{"compound": "beta-magnesium silicide", "system": "Au in an interstitial position (Auᵢ)", "method": "r2SCAN, against HSE06's band edges", "defect's acceptor level, above the valence-band top [eV]": 0.35, "defect's deepest level, from the nearer band edge [eV]": 0.21}
{"compound": "Ba₃ScBi₃", "space_group": "Cmce, orthorhombic", "system": "Pb-for-Bi substitution (Pb_Bi)", "method": "r2SCAN+rVV10, against HSE06's band edges", "defect's acceptor level, above the valence-band top [eV]": 0.39, "defect's deepest level, from the nearer band edge [eV]": 0.39}
{"compound": "Si2ON2", "space_group": "Cmc21", "system": "Sb on Si's site", "method": "r2SCAN, against HSE06's band edges", "defect's acceptor level, above the valence-band top [eV]": 3.57, "defect's deepest level, from the nearer band edge [eV]": 3.04}
{"compound": "Al₂GeTe", "space_group": "I4̄2d, tetragonal", "system": "Zn-for-Al substitution (Zn_Al)", "method": "r2SCAN, against HSE06's band edges", "defect's acceptor level, above the valence-band top [eV]": 0.14, "defect's deepest level, from the nearer band edge [eV]": 0.14}